Simulation summary

1. gas-phase reaction InMe2(O2CH) → InHMe2 + CO2: ωB97M(2)//PBE0-D3(BJ) (remark: not checked against measurements) one-step enthalpy of the transition state relative to the reactants at 298 K 153.2 kJ/mol
2. gas-phase reaction Co(iPr-amd)2 → Co(iPr-amd)(CH3) + CH3CH(CH3)NC(CH3)NCHCH3, iPr-amd: N,N'-diisopropylacetamidinate: ωB97M-V//PBE0-D3(BJ) (remark: this method missed its lab check on main-group barriers; the saddle lies below the separated products) Eyring activation enthalpy at 298 K (single step) 213.2 kJ/mol
3. the gas-phase protolysis TiF4 + CH3OH → Ti(CH3O)F3 + HF: r2SCAN-D4//ωB97X-D3(BJ) (remark: the same calculation in ωB97M-V missed its lab check on activation energies; the saddle lies below the separated products) activation enthalpy at 298 K relative to the separated reactants on the singlet surface 6.4 kJ/mol
4. the gas-phase reaction Ge(NMe2)4 + HF → GeF(NMe2)3 + HNMe2: PBE0-D3(BJ) (remark: not checked against measurements; the reactants first form a complex; the barrier from the reactants' complex may be much higher) single-step enthalpy of the transition state relative to separated reactants at 298 K -2.8 kJ/mol, entropy change from separated reactants to the transition state of one step (298 K, 1 bar) -143 J/(mol K)
5. gas-phase reaction ZrCp(NMe2)3 + H2O → Zr(NMe2)3(OH) + CpH: CCSD(T)//PBE0-D3(BJ) (remark: not checked against measurements; the barrier from the reactants' complex may be much higher) single-step enthalpy of the transition state relative to separated reactants at 298 K 82.9 kJ/mol
6. the gas-phase ligand exchange TiCl4 + Si2H6 → TiHCl3 + SiH3SiH2Cl: CCSD(T)//ωB97X-D3(BJ) (remark: not checked against measurements; its basis overbinds saddles with such heavy atoms, so the barrier is probably too low) activation enthalpy at 298 K relative to the separated reactants on the singlet surface 120.6 kJ/mol
7. the gas-phase ligand exchange Ni(CH2CHCH2)Cp + SiH2Cl2 → NiHCp + SiHCl2CH2CHCH2: r2SCAN-D4//ωB97X-D3(BJ) (remark: not checked against measurements; the saddle lies below the separated products) ΔH‡(298 K) relative to separated reactants on the triplet surface 84.1 kJ/mol
8. gas-phase reaction PEt3 + H2O → PEt2(OH) + C2H6: ωB97M(2)//PBE0-D3(BJ) (remark: not checked against measurements; the barrier from the reactants' complex may be much higher) single-step enthalpy of the transition state relative to separated reactants at 298 K 309.2 kJ/mol
9. gas-phase reaction W(NtBu)2(NMe2)2 + NH3 → W(NtBu)2(NH2)(NMe2) + HNMe2: r2SCAN-D4//PBE0-D3(BJ) (remark: not checked against measurements; the barrier from the reactants' complex may be much higher) single-step enthalpy of the transition state relative to separated reactants at 298 K 40.4 kJ/mol
10. gas-phase reaction Sn(NEtMe)2 → Sn(NHMe)(NEtMe) + C2H4: CCSD(T)//PBE0-D3(BJ) (remark: not checked against measurements) one-step enthalpy of the transition state relative to the reactants at 298 K 261.5 kJ/mol
11. gas-phase reaction MgMe2 + NH3 → MgMe(NH2) + CH4: ωB97M-V//PBE0-D3(BJ) (remark: not checked against measurements; the barrier from the reactants' complex may be much higher) single-step enthalpy of the transition state relative to separated reactants at 298 K 16.8 kJ/mol, Δ‡G (one step, 298 K, 1 bar, from separated reactants) 56 kJ/mol, Δ‡G (one step, 500 K, 1 bar, from separated reactants) 83 kJ/mol, Δ‡G (one step, 700 K, 1 bar, from separated reactants) 109 kJ/mol
12. the gas-phase reaction CoCp2 + Si(OH)4 → Co(OSi(OH)3)Cp + CpH, second reactant: a molecular model of a silanol, in a model with no Si-H; surface modeled: silica: r2SCAN-D4//ωB97X-D3(BJ) (remark: not checked against measurements; the saddle lies below the separated products; part of the path wasn't followed, so the barrier may be higher) H(TS) − H(separated reactants) at 298 K on the doublet (S = 1/2) surface 69.2 kJ/mol
13. gas-phase reaction HfCpCl3 + Si(OCH3)(OSiH3)3 → Hf(OSi(OSiH3)3)CpCl2 + CH3Cl, second reactant: a molecular model of a methoxy group; surface modeled: silica: r2SCAN-D4//ωB97X-D3(BJ) (remark: not checked against measurements) activation enthalpy at 298 K relative to the separated reactants on the singlet surface 166.4 kJ/mol
14. gas-phase reaction BH2OCH(CH2N(CH3)2)(CH3) → CH3N(CH3)CH2CHCH2 + BH2OH: PBE0-D3(BJ) (remark: the same calculation in ωB97M-V missed its lab check on main-group barriers) Eyring activation enthalpy at 298 K (single step) 251.5 kJ/mol, entropy change on activation at 298 K and 1 bar, one step -4 J/(mol K)
15. gas-phase reaction MoO2Br2 + cyclo[CH2SiH2CH2SiH2] → MoO2(CH2SiH2CH2SiH2Br)Br, second reactant: a molecular model of a carbosilane ring of two Si; surface modeled: a low-k organosilicate: ωB97M-V//ωB97X-D3(BJ) (remark: not checked against measurements) activation enthalpy at 298 K relative to the separated reactants on the singlet surface 116.8 kJ/mol
16. gas-phase reaction between RuOF4 and CH3OH yielding the addition product Ru(CH3O)(OH)F4: r2SCAN-D4//ωB97X-D3(BJ) (remark: not checked against measurements; spin-contaminated) activation enthalpy at 298 K relative to the separated reactants on the singlet surface 66.8 kJ/mol
17. the gas-phase protolysis Co(CH2CHCH2)(CO)3 + HCl → CoCl(CO)3 + CH3CHCH2: ωB97M-V//ωB97X-D3(BJ) (remark: this method missed its lab check on activation energies; part of the path wasn't followed, so the barrier may be higher) activation enthalpy at 298 K relative to the separated reactants on the singlet surface 70.8 kJ/mol
18. gas-phase reaction VH4 + NH3 → VH3(NH2) + H2: ωB97M(2)//PBE0-D3(BJ) (remark: not checked against measurements; the reactants first form a complex; the barrier from the reactants' complex may be much higher) single-step enthalpy of the transition state relative to separated reactants at 298 K -61.1 kJ/mol
19. gas-phase reaction Sc(Me-amd)Cp2 → Sc(CH3)Cp2 + CH3NCNCH3, Me-amd: N,N'-dimethylacetamidinate: ωB97M(2)//PBE0-D3(BJ) (remark: the same calculation in ωB97M-V missed its lab check on main-group barriers; the saddle lies below the separated products; a bond opens before this saddle, over an unknown barrier) Eyring activation enthalpy at 298 K (single step) 246.2 kJ/mol
20. the gas-phase ligand exchange TiF4 + SiH2Cl2 → TiHF3 + SiHCl2F: PBE0-D3(BJ)//ωB97X-D3(BJ) (remark: not checked against measurements) activation enthalpy at 298 K relative to the separated reactants on the singlet surface 90.2 kJ/mol
21. the gas-phase reaction BMe2(OEt) → BMe2(OH) + C2H4: r2SCAN-D4//PBE0-D3(BJ) (remark: not checked against measurements) one-step enthalpy of the transition state relative to the reactants at 298 K 244.9 kJ/mol
22. gas-phase reaction SiH3(CH2tBu) → SiH2 + neopentane: r2SCAN-D4//PBE0-D3(BJ) (remark: the same calculation in ωB97M-V missed its lab check) one-step enthalpy of the transition state relative to the reactants at 298 K 267.7 kJ/mol
23. gas-phase reaction Pt(CH3)2(CO)2 → Pt(CO)2 + C2H6: ωB97M(2)//PBE0-D3(BJ) (remark: the same calculation in ωB97M-V missed its lab check on main-group barriers) Eyring activation enthalpy at 298 K (single step) 191.8 kJ/mol
24. gas-phase oxidative addition of HCl to Rh(acac) to give RhH(acac)Cl, acac: acetylacetonate: ωB97M-V//ωB97X-D3(BJ) (remark: this method missed its lab check on activation energies; a ground state's spin is unsure) ΔH‡(298 K) relative to separated reactants on the triplet surface -32.9 kJ/mol